Simulation summary

bare Ta(110), reacted NO (split into N (on Ta) and O (on Ta)), coverage 0.81 per nm²; r²SCAN on r²SCAN+rVV10 geometries (remark: other products may be lower); electron work function (EWF) with adsorbate: 4.70 eV
TiN(111), with a full layer of O in the places of the next N, and H on one O in three, reacted Hf(NMe2)4 (turned into C8H27HfN4 (with H3 from the slab, on O)), coverage 0.62 per nm²; r²SCAN on r²SCAN+rVV10 geometries (remark: an idealized termination; other products may be lower); electron work function (EWF) with adsorbate: 2.09 eV
uncovered (111) face of iridium, intact adsorbed SiH2(NEt2)2, adsorption density 0.63 nm⁻²; r²SCAN on r²SCAN+rVV10 geometries (remark: at best metastable, as a reacted form is lower); electron work function (EWF) with adsorbate: 4.45 eV
bare W(110), adsorbed product of the step SiH3(NiPr2) → SiH3* + NiPr2*, coverage 0.88 per nm²; r²SCAN on r²SCAN+rVV10 geometries (remark: the product may have lower forms); electron work function (EWF) with adsorbate: 3.78 eV